Simulation summary

1. adsorbate-free Cu(100), surface Cu atom (bonded to H and 8 Cu, and to Si of the adsorbate; 0.1 Å above the adsorbate-free surface's top heavy atom) beside reacted SiHCl3 (split into Cl2HSi (on Cu) and Cl (on Cu)), adsorbate coverage of 0.99 per nm²: RPBE ΔSCF on r2SCAN+rVV10 geometries (remark: its lab check passed, but had no case like this; other products may be lower) core-level Cu 2p3/2 binding energy (from the Fermi level, calibrated to one measured line) 933.05 eV, core-level Cu 2p3/2 binding-energy shift (relative to the substrate's own line) 0.23 eV
2. cubic Al$_3$Sc (Pm$\bar{3}$m, no. 221), substitutional Mo solute on the Al site at a coherent (111) twin boundary, reflection twin, referenced to its site in the bulk: RPBE on rescaled r2SCAN geometries (VASP) (remark: not checked against measurements) site energy (0.0 Å from the fault's middle, beside 8 Al and 4 Sc) -0.101 eV, site energy (2.3 Å from the fault's middle, beside 8 Al and 4 Sc) -0.024 eV
3. amorphous oxide with a metal composition of In:Ga:Zn = 1:1:4, Ga atom (bonded to 4 O; 2.74 Å from the defect) at an O vacancy with one H 3.4 Å away (charge -1; as H on metal; the missing O was bonded to 1 Ga and 2 Zn; the metals nearest to the vacant site are Zn at 1.6 Å, Zn at 1.7 Å, Zn at 2.1 Å, Zn at 2.2 Å and Zn at 3.3 Å): HSE06 on r2SCAN geometries (remark: such values missed their lab check; a learned potential made the glass; it may ionize in a larger cell; metals trap two of the electrons, and in HSE06 such forms are almost never as stable as charge +1; includes a lasting rearrangement of the glass) quadrupole coupling C_Q of ⁷¹Ga 9.1 MHz
4. orthorhombic RhSi (Pnma, no. 62), Zr in solid solution, rich limits from the elemental reference phases or the onset of spontaneous vacancy formation, neglecting secondary compound phases: PBEsol on r2SCAN geometries (remark: the same calculation in r2SCAN missed its lab check; may not be converged with the cell's size; this route is in doubt) equilibrium activation energy of diffusion by Rh vacancies, from its most stable site (Rh-rich) 6.90 eV, equilibrium activation energy of diffusion by Rh vacancies, from its most stable site (Si-rich) 3.39 eV